r2SCAN+rVV10 with HSE06 band edges run on SrTiO3 (100) (Pm-3m)/LaN (100) (Fm-3m) interface finished: valence band offset E_v(film) − E_v(substrate) = -1.35 eV, conduction band offset E_c(film) − E_c(substrate) = 1.35 eV
r2SCAN+rVV10 run on LaAlO3 (11-20) (R-3c)/ZnTe (110) (F-43m) finished: ideal work of separation = 0.669 J/m^2, shortest interatomic distance across the interface = 1.97 Å, interface dipole potential = -0.807 eV
r2SCAN+rVV10 run on Cu2ZnGeS4 (001) (I-42m)/B6O (01-12) (R-3m) finished: ideal work of separation = 2.09 J/m^2, shortest interatomic distance across the interface = 1.87 Å, interface dipole potential = -0.0988 eV
r2SCAN+rVV10 run on Pmc21 ScAlN2(110) [wurtzite (10-10)] on P-421m AgYTe2(100), fit 2 finished: ideal work of separation = 0.953 J/m^2, shortest interatomic distance across the interface = 2.09 Å, interface dipole potential = -2.30 eV